Calculated properties

| crystal | case | method | remark | W 4f7/2 binding energy (referenced to the Fermi level, calibrated to one measured line) [eV] | XPS chemical shift of W 4f7/2 from the substrate component [eV] |
|---|---|---|---|---|---|
| pristine tungsten (110) substrate | surface W atom (bonded to H and 10 W, and to C of the adsorbate; level with the adsorbate-free surface's top heavy atom; one of 2 alike) beside intact adsorbed C2H4, 0.88 nm⁻² coverage | PBEsol ΔSCF on r2SCAN+rVV10 geometries | its lab check passed, but had no case like this | 31.22 | -0.17 |